Simulation summary

## gaseous Mo(O)Me, name: methyloxomolybdenum
ωB97X-D3(BJ) results
distance between Mo and O: 1.664 Å
distance between Mo and C: 2.124 Å
θ(C–Mo–O): 125 °

## gaseous MoOClI⁻, doublet, anion of: chloroiodooxomolybdenum
ωB97X-D3(BJ) results
distance between Mo and O: 1.655 Å
distance between Mo and Cl: 2.341 Å
distance between Mo and I: 2.657 Å
θ(Cl–Mo–I): 123 °
θ(Cl–Mo–O): 121 °
θ(I–Mo–O): 116 °

## gaseous MoO2Et2
PBE0-D3(BJ) results
Mo-O bond length (central atom to ligand): 1.676 Å
Mo-C bond length (central atom to ligand): 2.105 Å
IAO partial charge of the central Mo atom: 1.60 e
Bader charge of the central Mo atom: 2.33 e

## reactant complex of the gas-phase oxygen transfer MoOCl3 + CO → MoCl3 + CO2, S = 1/2
ωB97X-D3(BJ) results
Mo-O internuclear distance for the bond broken in going from reactants to products: 1.64 Å
Mayer bond order of the Mo–O bond broken in the reaction: 2.14
C-O bond distance (bond that forms during the reaction): 2.85 Å
Mayer bond order of the new C–O bond made by the reaction: 0.00

## gaseous MoO2Cl(NH2), name: amidochlorodioxomolybdenum
ωB97X-D3(BJ) results
Mo–O interatomic distance (central atom to ligand): 1.668 Å
distance between Mo and Cl: 2.268 Å
distance between Mo and N: 1.913 Å
θ(Cl–Mo–N): 110 °
θ(Cl–Mo–O): 110 °
smallest angle subtended at molybdenum by its nitrogen and oxygen neighbours: 108 °

## gaseous MoOBr3
PBE0-D3(BJ) results
Mo-O bond length (central atom to ligand): 1.641 Å
Mo-Br bond length (central atom to ligand): 2.392 Å
IAO partial charge of the central Mo atom: 1.23 e
Bader charge of the central Mo atom: 1.99 e

## gaseous MoO2Cl2(AsH3)
PBE0-D3(BJ) results
Mo-O bond length (central atom to ligand): 1.660 Å
Mo-Cl bond length (central atom to ligand): 2.273 Å
Mo-As bond length (central atom to ligand): 3.167 Å
IAO partial charge of the central Mo atom: 1.54 e
Bader charge of the central Mo atom: 2.47 e

## first intermediate in the aqueous cleavage of the Mo-O bond of MoO2(OH)-OMoO2OH (a cluster model of MoO3) by two HF, 3 further explicit waters, etchant at 1 mol/L, its parts already together, a path on which the metal first binds the new group; at this point: with the bond whole and a new group other than water on the metal
B3LYP-D4/C-PCM results
interatomic distance r(Mo-O) for the bond to the departing group: 1.918 Å
molybdenum–fluorine distance in the new bond: 1.925 Å
∠(new bond, bond to LG): 152 °

## gaseous MoO2(Me-amd), name: (N,N'-dimethylacetamidinato)dioxomolybdenum
ωB97X-D3(BJ) results
Mo–O interatomic distance (central atom to ligand): 1.693 Å
Mo–N interatomic distance (central atom to ligand): 2.092 Å
N–Mo–N interatomic angle: 63 °
smallest angle subtended at molybdenum by its nitrogen and oxygen neighbours: 115 °
largest angle subtended at Mo by N and O: 118 °
O–Mo–O interatomic angle: 117 °

## gaseous MoO2I⁺, singlet, cation of: iododioxomolybdenum
ωB97X-D3(BJ) results
Mo–O interatomic distance (central atom to ligand): 1.639 Å
distance between Mo and I: 2.503 Å
smallest angle subtended at molybdenum by its iodine and oxygen neighbours: 108 °
largest angle subtended at Mo by I and O: 109 °
O–Mo–O interatomic angle: 106 °